crystal & space group & system & theory & remark & result & experiment \\
\hline
Sn$_3$Ge$_3$P$_2$N$_6$ & P-6, hexagonal & - & MACE-MPA-0 (machine-learned potential) & - & formation energy per atom 0.19 eV atom⁻¹ & - \\
TiVMnFe & P4mm & - & PBEsol & - & minimum optical phonon frequency ω$_{min}$ at the Γ point (imaginary modes negative) 156.2 cm-1 & - \\
zinc-blende gallium(III) antimonide(1 1 0) surface & F-43m, cubic & 8.8 Å film & PBE+D3(BJ) & - & electron affinity χ 4.02 eV & electron affinity = 4.06 eV (single crystal, (110) face, photoelectric threshold minus gap) \\
HfNbAlC & P-3m1 & Sc substituting for Hf, 25% Sc & r²SCAN & - & average DOS within approximately ±0.4 eV of the Fermi level 0.371 states/eV per atom & - \\
Y$_2$TaNbO$_8$ & P1, triclinic & - & PBE & - & average nearest-neighbor distance around Ta (CN = 7) 2.080 Å & - \\
NiFe & P-6m2 & (11-20) surface, 8.6 Å film & LDA & doubtful & spin polarisation near the Fermi level -55.56 % & - \\
Al5GaP6 & P31m & - & PBE & - & formation energy per atom -0.60 eV atom⁻¹ & - \\
copper chromium disulfide(11-20) surface & R3m, rhombohedral & 3.5 Å film & PBE & - & largest single-site spin moment (m$_{max}$) 3.063 Bohr magnetons & - \\
MnP-type nickel monosilicide & - & - & LDA & - & formation energy per atom -0.55 eV atom⁻¹ & formation enthalpy = -20.6 kcal/mol (298 K) \\
RuIn$_3$(0 0 1) surface & P4$_2$/mnm, tetragonal & 10.9 Å film & r²SCAN & - & WF 4.36 eV & - \\
CdZn2O3 & Cmc21 & - & PBE & doubtful: the gap is so narrow that the bands may be inverted & CBM effective mass 0.06 mₑ & - \\
gallium monoselenide & P6$_3$/mmc, hexagonal & - & MACE-MPA-0 (machine-learned potential) & - & formation energy per atom -0.35 eV atom⁻¹ & GaSe (phase not stated): formation enthalpy = -35 kcal/mol, or -0.759 eV/atom (298 K, combustion calorimetry) \\
Fe$_2$AlGaF$_{10}$ & C2/m, monoclinic & - & LDA & - & volume 11.4 Å3/atom & - \\
L12 Pt$_3$Mn(1 1 1) surface & Pm-3m, cubic & 9.1 Å film & LDA & - & WF 5.46 eV & - \\
HfZrSi$_2$O$_8$ & I-4m2, tetragonal & neutral Va$_{Si}$ (site 2 of 2), 36-atom cell & r²SCAN & - & mean outward displacement of first-shell atoms from the defect site 0.057 Å; largest host-atom relaxation distance 0.098 Å & - \\
Cs$_2$Al$_2$SO$_3$ & R-3m, rhombohedral & - & PBE & - & harmonic mean of the directional hole effective masses 1.881 mₑ; VRH shear modulus G 34.56 GPa; polycrystalline Young's modulus (Hill) 88.00 GPa; highest Γ-point phonon frequency of the simulation cell 884.3 cm-1; polycrystalline Poisson's ratio ν (Hill average) 0.273; polycrystalline longitudinal sound velocity 5.287 km s⁻¹ & - \\
MoReS$_4$ & Pmma, orthorhombic & ultrathin sheet, 2 layers & LDA & - & WF 4.68 eV & - \\
WSiC$_2$ & P3m1, trigonal & neutral Va$_{W}$ (site 2 of 3), 48-atom cell & r²SCAN & - & mean outward displacement of first-shell atoms from the defect site 0.114 Å; largest host-atom relaxation distance 0.158 Å & - \\
Al$_4$Sb$_3$As & P-43m, cubic & - & PBE & - & harmonic mean of the directional hole effective masses 0.165 mₑ; enthalpy of mixing ΔH$_{mix}$ from the F-43m end members AlAs and AlSb 23.16 meV atom⁻¹ & - \\
Ga$_6$Te$_3$Se$_2$S & - & ultrathin sheet & PBE+D3 & - & calculated band-gap energy 1.14 eV & - \\
InAlSb$_2$(11-20) surface & R3m, rhombohedral & 9.1 Å film & PBE & - & E$_{vac}$ − E$_{VBM}$ 4.74 eV & - \\
Pt$_4$Tl$_2$Bi$_3$I$_3$ & Cm, monoclinic & - & HSE06 & - & calculated band-gap energy 0.29 eV & - \\
W2Mo2S7Se & Cm & Sb substituting for S (site 4 of 7), 1 in 14 & PBE+D3(BJ) & - & energy of substitution 2.68 eV & - \\
D019 Ni$_3$Sn(0001) surface & - & 10.6 Å film & PBEsol & doubtful & average DOS within approximately ±0.2 eV of the Fermi level 0.903 states/eV per atom & - \\